DFT results

Formula, System, Method, Remark, Result
amorphous Ga-Zn oxide (Ga:Zn = 2:1), "O atom (bonded to 2 Ga and 1 Zn; to 2 Ga without the defect; 3.27 Å from the defect) at interstitial H (charge +1; as a hydroxyl; nearest metals Ga at 2.3 Å, Ga at 2.4 Å, Ga at 2.6 Å, Ga at 3.3 Å and Ga at 3.3 Å)", HSE06 on r2SCAN geometries, such values missed their lab check; a learned potential made the glass, ¹⁷O quadrupole coupling C_Q (eQV_zz/h) -6.60 MHz
amorphous In-Ga-O with In:Ga = 1:2, "O atom (bonded to 2 In and 1 Ga at 1.81 to 2.20 Å), quenched, defect-free, sample ID 6", HSE06 on r2SCAN geometries, such values missed their lab check; a learned potential made the glass, ¹⁷O quadrupole coupling C_Q (eQV_zz/h) 5.82 MHz
amorphous Ga-Zn oxide (Ga:Zn = 5:1), "O atom (bonded to 3 Ga; to 4 Ga without the defect; 3.03 Å from the defect) at an O vacancy holding one H (charge -1; as H on metal; the missing O was bonded to 3 Ga; nearest metals Ga at 1.9 Å, Ga at 2.0 Å, Ga at 2.5 Å, Ga at 2.9 Å and Zn at 3.0 Å)", r²SCAN, such values missed their lab check; a learned potential made the glass; metals trap two of the electrons; includes a lasting rearrangement of the glass, ¹⁷O quadrupole coupling C_Q (eQV_zz/h) 6.20 MHz; asymmetry parameter η of the electric field gradient tensor 0.37
amorphous In-Ga-O with In:Ga = 1:5, "O atom (bonded to 3 Ga; 2.80 Å from the defect) at an O vacancy (charge 0; the missing O was bonded to 1 In and 2 Ga; nearest metals Ga at 1.4 Å, In at 2.0 Å, Ga at 2.7 Å, Ga at 2.9 Å and Ga at 3.3 Å)", r²SCAN, such values missed their lab check; a learned potential made the glass, ¹⁷O quadrupole coupling C_Q (eQV_zz/h) 4.12 MHz; asymmetry parameter η of the electric field gradient tensor 0.07
amorphous In-Ga-O with In:Ga = 1:1, "O atom (bonded to 2 In and 1 Ga; 3.93 Å from the defect) at an O vacancy (charge +2; the missing O was bonded to 1 In and 2 Ga; nearest metals Ga at 1.8 Å, Ga at 2.3 Å, In at 2.5 Å, In at 3.1 Å and In at 3.4 Å)", HSE06 on r2SCAN geometries, such values missed their lab check; a learned potential made the glass, ¹⁷O quadrupole coupling C_Q (eQV_zz/h) 5.78 MHz
a-In–Ga–Zn–O with cation ratio In:Ga:Zn = 3:2:1, "O atom (bonded to 2 In, 1 Ga and 1 Zn; 2.73 Å from the defect) at interstitial H (charge +1; as a hydroxyl; nearest metals In at 2.5 Å, Zn at 2.5 Å, Zn at 2.8 Å, In at 2.9 Å and In at 3.0 Å)", HSE06 on r2SCAN geometries, such values missed their lab check; a learned potential made the glass, ¹⁷O quadrupole coupling C_Q (eQV_zz/h) 2.71 MHz